Relaxed structures from a DFT study of Zn at the Σ9 (114)[1-10] symmetric tilt grain boundary in fcc Ir

They can include metastable forms and reference structures, such as a clean host or a free molecule. Learned potentials proposed many of the starting structures, and made any amorphous part.

A bicrystal and its third vector (Ir199Zn), relaxed in r2SCAN:
200
Lattice="10.8752 0 0 5.4376 11.5349 -0.0001 0 -0.0002 23.266" pbc="T T T"
Ir 4.758 9.45 0.511
Ir 7.478 9.45 0.511
Ir 10.196 9.45 0.512
Ir 12.915 9.45 0.512
Ir 3.4 4.57 0.563
Ir 6.118 4.566 0.56
Ir 8.836 4.57 0.563
Ir 11.556 4.57 0.562
Ir 0.68 0.221 0.774
Ir 3.4 0.222 0.777
Ir 6.118 0.221 0.773
Ir 8.836 0.222 0.777
Ir 6.118 7.228 1.705
Ir 8.837 7.228 1.705
Ir 11.556 7.226 1.705
Ir 14.274 7.228 1.705
Ir 2.04 2.498 1.785
Ir 4.758 2.496 1.788
Ir 7.478 2.496 1.788
Ir 10.196 2.498 1.785
Ir 6.118 9.692 2.722
Ir 8.837 9.693 2.722
Ir 11.556 9.691 2.724
Ir 14.274 9.693 2.722
Ir 4.759 5.183 2.879
Ir 7.477 5.183 2.879
Ir 10.197 5.181 2.88
Ir 12.914 5.181 2.88
Ir 0.68 0.715 3.381
Ir 3.396 0.715 3.387
Ir 6.118 0.716 3.382
Ir 8.84 0.715 3.387
Ir 4.758 7.766 3.959
Ir 7.478 7.766 3.959
Ir 10.196 7.767 3.961
Ir 12.915 7.767 3.961
Ir 3.399 3.267 4.179
Ir 6.118 3.266 4.18
Ir 8.837 3.267 4.179
Ir 11.556 3.267 4.184
Ir 7.476 10.379 4.891
Ir 10.196 10.379 4.89
Ir 12.915 10.379 4.89
Ir 15.635 10.379 4.891
Ir 3.399 5.838 5.199
Ir 6.118 5.84 5.2
Ir 8.837 5.838 5.199
Ir 11.556 5.839 5.201
Ir 2.038 1.369 5.623
Ir 4.756 1.367 5.622
Ir 7.48 1.367 5.622
Ir 10.198 1.369 5.623
Ir 6.118 8.44 6.208
Ir 8.836 8.442 6.207
Ir 11.556 8.442 6.206
Ir 14.275 8.442 6.207
Ir 2.039 3.894 6.459
Ir 4.758 3.891 6.455
Ir 7.478 3.891 6.455
Ir 10.196 3.894 6.459
Ir 6.118 10.974 7.143
Ir 8.836 10.97 7.139
Ir 11.556 10.969 7.14
Ir 14.275 10.97 7.139
Ir 4.754 6.519 7.486
Ir 7.482 6.519 7.486
Ir 10.198 6.52 7.485
Ir 12.913 6.52 7.485
Ir 3.393 1.949 7.903
Ir 6.118 1.948 7.904
Ir 8.843 1.949 7.903
Ir 11.556 1.948 7.934
Ir 4.758 9.044 8.512
Ir 7.478 9.044 8.512
Ir 10.197 9.045 8.515
Ir 12.914 9.045 8.515
Ir 3.4 4.583 8.625
Ir 6.118 4.579 8.627
Ir 8.836 4.583 8.625
Ir 11.556 4.566 8.638
Ir 4.758 0.094 9.446
Ir 7.479 0.094 9.446
Ir 2.037 0.095 9.466
Ir 10.199 0.095 9.465
Ir 3.401 7.125 9.821
Ir 6.118 7.134 9.829
Ir 8.835 7.124 9.821
Ir 11.556 7.132 9.823
Ir 2.045 2.749 10.04
Ir 4.751 2.741 10.004
Ir 7.485 2.741 10.004
Ir 10.191 2.748 10.04
Ir 6.118 9.7 10.77
Ir 8.838 9.686 10.77
Ir 11.556 9.694 10.771
Ir 14.274 9.686 10.77
Ir 3.398 4.844 11.174
Ir 8.837 4.844 11.174
Ir 6.118 4.852 11.175
Ir 11.556 4.859 11.179
Zn 11.556 1.976 12.068
Ir 3.454 2.06 12.129
Ir 6.118 2.06 12.134
Ir 8.781 2.062 12.129
Ir 4.76 6.968 12.196
Ir 7.476 6.968 12.195
Ir 10.195 6.969 12.191
Ir 12.916 6.969 12.192
Ir 7.486 11.258 12.433
Ir 10.192 11.296 12.407
Ir 12.92 11.296 12.407
Ir 15.626 11.258 12.433
Ir 4.754 4.304 13.331
Ir 7.481 4.304 13.331
Ir 10.197 4.331 13.324
Ir 12.915 4.332 13.325
Ir 6.118 9.045 13.419
Ir 11.556 9.015 13.444
Ir 8.841 9.009 13.459
Ir 14.27 9.009 13.459
Ir 2.026 1.841 14.3
Ir 10.21 1.84 14.3
Ir 4.753 1.846 14.355
Ir 7.483 1.846 14.355
Ir 6.118 6.341 14.514
Ir 11.556 6.348 14.514
Ir 3.406 6.361 14.515
Ir 8.83 6.361 14.514
Ir 7.477 10.823 15.022
Ir 10.197 10.822 15.014
Ir 12.914 10.822 15.014
Ir 15.634 10.823 15.022
Ir 3.395 3.767 15.576
Ir 6.118 3.765 15.584
Ir 8.841 3.767 15.576
Ir 11.556 3.755 15.562
Ir 4.756 8.265 15.807
Ir 7.48 8.265 15.807
Ir 10.199 8.268 15.813
Ir 12.912 8.268 15.814
Ir 0.68 1.162 16.496
Ir 3.392 1.163 16.503
Ir 6.118 1.154 16.519
Ir 8.844 1.163 16.503
Ir 4.757 5.69 16.831
Ir 7.479 5.69 16.831
Ir 10.198 5.691 16.829
Ir 12.913 5.691 16.829
Ir 11.556 10.165 17.248
Ir 6.118 10.168 17.251
Ir 8.833 10.172 17.251
Ir 14.278 10.172 17.252
Ir 2.039 3.094 17.828
Ir 4.758 3.095 17.833
Ir 7.478 3.095 17.833
Ir 10.197 3.094 17.828
Ir 6.118 7.638 18.086
Ir 8.837 7.64 18.089
Ir 11.556 7.638 18.089
Ir 14.274 7.64 18.089
Ir 4.751 0.566 18.75
Ir 7.484 0.566 18.749
Ir 2.035 0.565 18.759
Ir 10.2 0.565 18.759
Ir 3.398 5.015 19.114
Ir 6.118 5.017 19.114
Ir 8.837 5.015 19.114
Ir 11.555 5.015 19.112
Ir 4.758 9.58 19.53
Ir 7.478 9.58 19.53
Ir 10.196 9.584 19.531
Ir 12.915 9.584 19.531
Ir 3.398 2.492 20.14
Ir 6.118 2.489 20.139
Ir 8.838 2.492 20.14
Ir 11.556 2.491 20.141
Ir 4.759 6.953 20.264
Ir 7.477 6.953 20.264
Ir 10.196 6.954 20.263
Ir 12.915 6.954 20.263
Ir 6.118 11.44 21.073
Ir 8.836 11.441 21.063
Ir 11.555 11.442 21.067
Ir 14.276 11.441 21.063
Ir 4.758 4.405 21.458
Ir 7.478 4.405 21.458
Ir 10.196 4.406 21.459
Ir 12.915 4.406 21.459
Ir 6.118 8.801 21.645
Ir 8.837 8.802 21.645
Ir 11.555 8.802 21.645
Ir 14.274 8.802 21.645
Ir 2.04 1.829 22.391
Ir 4.758 1.829 22.389
Ir 7.478 1.829 22.389
Ir 10.196 1.829 22.391
Ir 4.758 6.692 22.81
Ir 7.477 6.692 22.81
Ir 10.196 6.692 22.81
Ir 12.915 6.692 22.81

A bicrystal and its third vector (Ir49Zn), relaxed in r2SCAN:
50
Lattice="2.7188 0 0 0 11.5349 0.0085 0 0.0172 23.2198" pbc="T T T"
Ir 2.04 9.462 0.512
Ir 0.68 4.577 0.565
Ir 0.68 0.23 0.775
Ir 0.68 7.241 1.703
Ir 2.039 2.502 1.775
Ir 0.68 9.707 2.727
Ir 2.039 5.193 2.876
Ir 0.68 0.733 3.386
Ir 2.039 7.775 3.957
Ir 0.68 3.28 4.18
Ir 2.039 10.396 4.892
Ir 0.68 5.847 5.194
Ir 2.039 1.38 5.637
Ir 0.68 8.457 6.198
Ir 2.039 3.901 6.454
Ir 0.68 10.989 7.144
Ir 2.039 6.531 7.473
Ir 0.68 1.951 7.941
Ir 2.039 9.063 8.493
Ir 0.68 4.588 8.619
Ir 2.039 0.11 9.5
Ir 0.68 7.141 9.785
Ir 2.04 2.796 10.043
Ir 0.68 9.662 10.768
Ir 0.68 4.894 11.155
Zn 0.68 1.897 11.997
Ir 2.04 7.009 12.167
Ir 2.04 11.187 12.42
Ir 2.04 4.402 13.286
Ir 0.68 9.013 13.474
Ir 2.04 1.871 14.2
Ir 0.68 6.401 14.496
Ir 2.04 10.864 14.995
Ir 0.68 3.772 15.492
Ir 2.04 8.298 15.785
Ir 0.68 1.209 16.42
Ir 2.04 5.707 16.786
Ir 0.68 10.211 17.222
Ir 2.04 3.132 17.77
Ir 0.68 7.664 18.052
Ir 2.04 0.604 18.677
Ir 0.68 5.051 19.068
Ir 2.04 9.614 19.484
Ir 0.68 2.527 20.08
Ir 2.04 6.984 20.228
Ir 0.68 11.478 21.001
Ir 2.04 4.435 21.413
Ir 0.68 8.84 21.603
Ir 2.04 1.859 22.33
Ir 2.04 6.726 22.766
